{"formula": "LiReO2F4", "sg": "#113", "xc": "HSE06", "calculated energy band gap [eV]": 4.98}
{"formula": "Th2RuPdPb", "sg": "#26", "xc": "PBEsol", "E_form [eV per atom]": -0.61}
{"formula": "WTc6Pt (111)", "sg": "#225", "xc": "r²SCAN+rVV10", "surface energy per unit area [J/m²]": 2.66}
{"formula": "Pd2TiAl", "sg": "#194", "case": "non-spin-polarized", "xc": "r2SCAN", "mean atomic volume [Å3/atom]": 15.4}
{"formula": "Tl2CdO2Cl4", "sg": "#12", "xc": "DD-r²SCANH with spin-orbit coupling", "calculated energy band gap [eV]": 3.48}
{"formula": "Ca3Pt2", "sg": "#148", "case": "H interstitial (H_i)", "xc": "r2SCAN", "binding energy (BE) of one additional H atom [eV]": 0.56, "relaxation volume of one H interstitial [Å³]": -5.7, "change in the cell's net magnetic moment due to a single hydrogen interstitial [μ_B]": 0.00}
{"formula": "ScSiS3", "sg": "R-3", "xc": "r2SCAN", "mean atomic volume [Å3/atom]": 22.2}
{"formula": "Pr2SiO4(CN2)", "sg": "#2", "case": "substitutional Ca impurity at the Pr site (CaPr)", "xc": "r2SCAN", "Huang-Rhys factor of the defect": 14.9, "acceptor emission bandwidth at RT [eV]": 0.55}
{"formula": "La4Ru3Al5", "sg": "#38", "xc": "r2SCAN", "mean atomic volume [Å3/atom]": 20.4}
{"formula": "SiO2: α-quartz with 1 Al and 1 H added, and 2 O and 1 Si removed, in charge state +2, structure 9ba693", "xc": "PBEsol", "energy relative to the starting structure [eV]": -2.12}
{"formula": "Ta2NbBi", "sg": "#123", "xc": "r²SCAN+rVV10", "cohesive energy [eV per atom]": 6.49, "DOS at the Fermi level [per eV per atom]": 0.948}
{"formula": "CsCd4P3", "sg": "#123", "xc": "r²SCAN+rVV10", "mean atomic volume [Å3/atom]": 25.7}
{"formula": "KMgP", "sg": "#129", "xc": "r²SCAN+U, at the ground state's structure", "estimated 5d level depth (E_C − E_5d) of divalent europium [eV]": 0.91}
{"formula": "SnBO3", "sg": "#148", "xc": "HSE06", "calculated direct gap E_g^dir [eV]": 4.67}
{"formula": "NaPd3H", "sg": "#221", "xc": "r²SCAN+rVV10", "net magnetic moment μ [μ_B/atom]": 0.00}
{"formula": "NaRaAl4O6N", "sg": "#186", "xc": "PBEsol", "E_form [eV per atom]": -2.66}
{"formula": "Rb3SbTe4", "sg": "P1", "xc": "r²SCAN+rVV10", "mean atomic volume [Å3/atom]": 42.7}
{"formula": "CaNi2Ga", "sg": "#225", "xc": "r2SCAN", "E_form [eV per atom]": -0.08}
{"formula": "Na3BO3", "sg": "#14", "xc": "r²SCAN+rVV10", "net magnetic moment μ [μ_B/atom]": 0.00}
{"formula": "Th2Ge", "sg": "I4/mcm", "xc": "PBE", "E_form [eV per atom]": -0.58}
{"formula": "CaCu2S2", "sg": "#164", "xc": "r2SCAN", "net magnetic moment μ [μ_B/atom]": 0.00}
{"formula": "HfO2: monoclinic HfO2 with 2 F and 1 N added, and 2 O removed, in charge state −1, structure 77924c", "xc": "r2SCAN", "energy relative to the starting structure [eV]": -0.40}
{"formula": "Ba(BrO3)2·H2O", "sg": "C2/c", "xc": "r2SCAN", "calculated direct gap E_g^dir [eV]": 4.91}
{"formula": "YBO3", "sg": "#167", "xc": "r2SCAN", "stabilisation energy of the self-trapped hole relative to the delocalised hole [eV]": 0.78, "self-trapped hole level depth [eV]": 2.04}